Simulation summary

orthorhombic Ba2Al6BiSb in Amm2, #38 | HSE06 | mean atomic volume: 26 A^3/atom
monoclinic Au2Cu2In in C2/m, #12 | SevenNet-l3i5 (machine-learned potential) | minimum optical phonon frequency ω_min at the Γ point (imaginary modes negative): 54.02 cm^-1
orthorhombic Li2CdSiSe2Te2 in Fmm2, #42 | MGGAC | electron effective mass: 0.31 m_0
orthorhombic ordered AlAs0.75Sb0.25 in Pmm2, #25 | PET-OMAD-S+D3(BJ) (machine-learned potential) | mean atomic volume: 24 A^3/atom